First-principles data

Formula, Case, Method, Remark, Result
CH3C(CH2)C(CH2)(CH3)O* dissociation to CH3C(CH2)(O)C(CH2)CH2* + H* at the (10-11) surface of ruthenium, -, rev-vdW-DF2, not checked against measurements, energy of reaction with all species adsorbed separately -0.49 eV
dissociation of adsorbed cyclo[CH(O)CHCH2CHCHCH] into cyclo[CCH(O)CHCHCHCH2]* and H* on Rh(211), -, rev-vdW-DF2, not checked against measurements, energy of reaction with all species adsorbed separately -0.32 eV
reaction MoH(Cp)* → MoH* + (Cp)* on Mo(110), -, r2SCAN+rVV10//rev-vdW-DF2, this method puts whole depositions too far uphill, energy of reaction with all species adsorbed separately 0.16 eV
amorphous SiO2 with 4.1 OH per nm², "reaction Ru(C6H6)(chd) → Ru(C6H6)* + chd (with further changes of bonds; Ru(C6H6)(chd) = (benzene)(1,3-cyclohexadiene)ruthenium), 1.45 nm² cell", optB88-vdW//r2SCAN+rVV10, not checked against measurements; one patch of a glass that a learned potential made; the slab has a lower form, "reaction energy between isolated reactants and isolated products, surface annealed 0.75 eV"